First-principles data

Within r2SCAN+rVV10, the reaction Si-O + CH3OH → Si-OCH3 + H-O of one molecule with one Si-O bond in SiO2 (amorphous) (for the bond with the lowest-lying transition state identified) (remark: barely checked against measurements; a learned potential made the glass; probably about 0.2 eV too low, to judge by coupled cluster on molecules) is found to have an activation barrier (from the molecule's lowest state beside the bond) of 0.51 eV.
The reaction SiMe3(NHSiMe3) → hmds* + H* (by N-H scission, opening one of the surface's Si-N bonds; SiMe3(NHSiMe3) = hexamethyldisilazane) on non-crystalline Si3N4 with 4.3 surface NH2 and 4.3 surface NH per square nanometer (surface cell area 1.16 nm²) was studied in r2SCAN+rVV10 (remark: this method missed its lab check on barriers; its edge-sharing tetrahedra may be unusually reactive; one patch of a glass that a learned potential made; the saddle covers only part of the step; the slab has a lower form), where its activation barrier (from the adsorbed state) equals 1.97 eV and its transition-state energy (relative to the separated reactants) equals 1.16 eV.
The reaction SiCl3CH3(g) → SiCl2CH3* + Cl* (dissociative adsorption) at two neighbouring atoms of a step's edge (bare C and bare C) on 4H-SiC(0001) with bilayer-height steps and H termination away from the reaction site (2.62 nm² supercell) was studied in RPBE//r2SCAN+rVV10 (remark: r2SCAN+rVV10 missed its lab check on barriers; a spin crossing wasn't calculated; the saddle may be that of another motion), where its activation barrier (from the adsorbed state) equals 1.77 eV, its transition-state energy (relative to the separated reactants) equals 2.01 eV, its reverse barrier equals 1.66 eV and its overall barrier (largest rise from any state to a later one) equals 2.01 eV.
The reaction GeCl4 → GeCl3* + Cl* on Si(100)-(2×1), with one H on each dimer atom (1.18 nm² cell) was studied in HSE06-D3(BJ)//r2SCAN+rVV10 (remark: r2SCAN+rVV10 missed its lab check on barriers), where its activation barrier (from the adsorbed state) equals 2.37 eV and its transition-state energy (relative to the separated reactants) equals 1.89 eV.
The etch step Cl2(g) → Cl (on a further Ge) + Cl (on a further Si), with the surface's Ge-Si parted (the first reaction of Cl2 near the Ge-Si dimer bond of (*Si)2(*SiH)GeH) on H-terminated Si0.5Ge0.5(100)-(2×1) surface with one H per dimer atom (Ge site with initial d(Ge–H) = 1.54 Å and d(Ge–Si) = 2.40, 2.41, 2.44 Å, 1.22 nm² supercell) was studied in RPBE//r2SCAN+rVV10 (remark: r2SCAN+rVV10 missed its lab check on barriers; another bond may react more easily; one random arrangement of the alloy), where its activation barrier (from the adsorbed state) equals 0.37 eV, its transition-state energy (relative to the separated reactants) equals 0.45 eV, its reverse barrier equals 2.83 eV and its overall barrier (largest rise from any state to a later one) equals 0.45 eV.
Within r2SCAN+rVV10, the reaction H* + H* → H2(g) (recombinative desorption) at the two atoms of one dimer (Ge-H and Ge-H) on otherwise clean Si0.75Ge0.25(001)-(2×1) coherently strained to Si (−1.0% strain) (2.36 nm² supercell) (remark: this method missed its lab check on barriers; a higher saddle may lie on the way; one random arrangement of the alloy; other bonds change too; the surface rearranged as it relaxed) is found to have an activation barrier of 2.00 eV and a reverse barrier (from the adsorbed products) of 0.80 eV.
The etch step *AlCl + *OH + HCl(g) → *AlCl-Cl + H2O(g) (HCl turning OH into H2O) on chlorinated α-Al2O3(0001), with 5.1 terminal Cl and 5.1 bridging OH per nm² (1.37 nm² supercell) was studied in RPBE//r2SCAN+rVV10 (remark: not checked against measurements), where its activation barrier (from the adsorbed state) equals 1.39 eV and its transition-state energy (relative to the separated reactants) equals 1.77 eV.
Within rev-vdW-DF2//r2SCAN+rVV10, the reaction [C4H9O3P]H* + MoOCl4 → [C4H9O3P]MoOCl3* + HCl at a full inhibitor layer of butylphosphonic acid (bound by BuPO3H2 → PC4H10O3* + ½ H2; 5.6 per nm²), less one molecule per cell, on clean (100) surface of TiN (surface cell area 1.78 nm²) (remark: not checked against measurements; the adsorbed precursor is ionized, so this holds only at about one per cell) is found to have an activation barrier (from the adsorbed state) of 1.76 eV.